First-principles data

MoO$_{2}$Br$_{2}$* dissociation to MoO$_{2}$Br* + Br* on Zn/Mo(110) with 14.3 Zn atoms/nm², supercell area of 1.12 nm² / rev-vdW-DF2 (remark: the barrier may be far too high, as the path may not begin at the reactant's lowest pose; DFT didn't follow the whole path) / Mo-Br bond length in the transition state (breaking bond) 2.57 angstrom / imaginary frequency of the transition state (magnitude, rigid slab) 57 cm-1 / net charge on the adsorbate at the saddle point (Bader partitioning) -0.79 e / E$_{ZPE}$(TS) − E$_{ZPE}$(IS) -0.01 eV